{"compound": "O-site C with added H close to the a-SiO₂/a-InGaZnO₄ interface", "system": "6.7 angstroms inside the InGaZnO₄ (amorphous) from interface 2", "method": "TASK", "remark": "one site in one model; a metastable level in HSE06; the glass itself may hold the carrier; the passivant doesn't stay bonded at the defect; a nearby site is lower; a lower state of another sort isn't counted; includes a wider rearrangement of the stack; an unsure charge correction; its depth differs with its charge; the same calculation in HSE06 missed its lab check", "trap energy ET − EV for the +7/+5 transition, with respect to the a-InGaZnO₄ valence band [eV]": 1.91}